Computed values

compound	symmetry	method	calculated smallest direct gap [eV]
NaBrF6	R-3m, No. 166	rSCAN	4.326